Calculated properties

transition-state theory on rev-vdW-DF2//r2SCAN+rVV10 predicts that the reaction O-H* + HfI4 → O-HfI3* + HI (first ligand exchange) on alpha-cristobalite SiO2 (101) surface, single silanol coverage 4.9 /nm² (1.63 nm² cell) (remark: r2SCAN+rVV10 missed its lab check on barriers; a lower path may exist; the products lie above the transition state) has a log10 of the rate of crossing the barrier in s⁻¹ (from the gas at 1 Torr, per free site, 200 °C) of 3.5, a log10 of the rate of crossing the barrier in s⁻¹ (from the gas at 1 Torr, per free site, 300 °C) of 2.7, a log10 of the rate of crossing the barrier in s⁻¹ (from the gas at 1 Torr, per free site, 400 °C) of 2.1, a log10 of the rate constant of crossing the barrier in s⁻¹ (from the adsorbed state, 100 °C) of 7.6, a log10 of the rate constant of crossing the barrier in s⁻¹ (from the adsorbed state, 200 °C) of 8.5 and a log10 of the rate constant of crossing the barrier in s⁻¹ (from the adsorbed state, 300 °C) of 9.1.
r2SCAN gives a Ga atom (bonded to 4 O at 1.83 to 1.92 Å) in a-InGaZnO (In:Ga:Zn = 2:2:1) (defect-free, quenched sample 8) (remark: such values missed their lab check; a learned potential made the glass) a quadrupole coupling C_Q of ⁷¹Ga of -14.6 MHz and a field-gradient asymmetry η of 0.09.
r2SCAN predicts that Cl-doped Rh Σ5 (310)[001] symmetric tilt grain boundary (fcc) (one solute atom per 0.91 nm²) (remark: not checked against measurements) has a free-surface segregation energy from a substitutional site in bulk Rh (negative if bound) (solute at its most stable site on either fracture surface) of -5.46 eV.
harmonic transition-state theory on RPBE//rev-vdW-DF2 predicts that CH3CH(CH3)O(a) → CH3C(CH3)O(a) + H(a) on the Si-terminated (111) face of TiSi2, Strukturbericht C54 has a log10 of the forward rate constant in s⁻¹ (200 °C) of 1.4, a log10 of the forward rate constant in s⁻¹ (300 °C) of 3.5, a log10 of the forward rate constant in s⁻¹ (400 °C) of 4.9 and a log10 of the backward rate constant in s⁻¹ (300 °C, per site at unit coverages) of 9.3.
harmonic transition-state theory on RPBE//rev-vdW-DF2 predicts that the reaction Cu(hfac)2* → Cu(CF3C(O)CC(CF3)O)(hfac)* + H* on Al-terminated θ-CuAl2(001) precovered with 15.9 Al per nm² (1.83 nm² cell, hfac: hexafluoroacetylacetonate) (remark: only an estimate, as no saddle converged; may be too fast, as any rise to the separated fragments isn't counted) has a log10 of the reaction probability per collision from the gas (300 °C) of -4.3.
ωB97M-V//PBE0-D3(BJ) gives the gas-phase reaction TiEtCl3 → TiEtCl2 + Cl a bond dissociation enthalpy at 298 K of 396.5 kJ/mol, a Gibbs energy of reaction at 298 K and 1 bar of 355 kJ/mol, a Gibbs energy of reaction at 500 K and 1 bar of 327 kJ/mol and a Gibbs energy of reaction at 700 K and 1 bar of 299 kJ/mol.
harmonic transition-state theory on rev-vdW-DF2 gives *SiH2Cl → *SiH2 + *Cl over Mo(110) (remark: this method missed its lab check on barriers; the saddle is mainly another motion than the bond's breaking) a log10 of the forward rate constant in s⁻¹ (200 °C) of 7.0, a log10 of the forward rate constant in s⁻¹ (300 °C) of 7.9, a log10 of the forward rate constant in s⁻¹ (400 °C) of 8.6 and a log10 of the backward rate constant in s⁻¹ (300 °C, per site at unit coverages) of -0.1.
PBEsol gives Sc-substituted wurtzite GaN (8.33% cation-site substitution) ((0001) film at +2% biaxial strain, one quasi-random Ga44Sc4N48 cell, uniform polarization reversal through the layered hexagonal structure) (remark: not checked against measurements) a switching barrier of 392.5 meV per formula unit and an energy of the reversed state relative to the start, with the dopants left in place of 0.0 meV per formula unit.
PBE0-D3(BJ)//ωB97X-D3(BJ) predicts that gaseous Ti(C5Me5) (name: (pentamethylcyclopentadienyl)titanium) (remark: not checked against measurements; a ground state's spin is unsure) has a vertical ionization energy of 5.18 eV, an adiabatic ionization energy of 5.11 eV, a vertical electron affinity of 0.29 eV, an adiabatic electron affinity of 0.34 eV and an anion vertical detachment energy of 0.36 eV.
ωB97X-D3(BJ) gives gaseous SiCpH⁻ (doublet, rearranged, anion of: (cyclopentadienyl)hydridosilicon) a shortest Si-C distance of 2.075 Å and a shortest Si-H distance of 1.550 Å.
r2SCAN+rVV10 gives the reaction Ru(dmbd)(CO)3 → Ru(CO)3* + dmbd* (Ru(dmbd)(CO)3 = tricarbonyl(2,3-dimethylbutadiene)ruthenium) at a full inhibitor layer of trimethoxy(propyl)silane (bound by Si(nPr)(OMe)3 → SiC5H13O2* + CH3O*; 1.7 per nm²), less one molecule per cell, on bare TiN(100) (1.78 nm² cell) (remark: an unconfirmed saddle) a reacting Ru-C distance at the transition state (shortest of 4) of 2.24 Å, a reacting Ru-C distance at the transition state (longest of 4) of 3.56 Å, a reacting Ru-N distance at the transition state of 2.44 Å and a reacting C-Ti distance at the transition state of 3.04 Å.
RPBE predicts that S substituting on the Mo site at the (211) twin interface in C11b-type MoSi2 (one solute atom per 0.85 nm²) (remark: not checked against measurements; the solute relaxes over 1 Å off that site) has a segregation energy from a substitutional site in bulk MoSi2 (negative if bound) (most stable site) of -2.12 eV.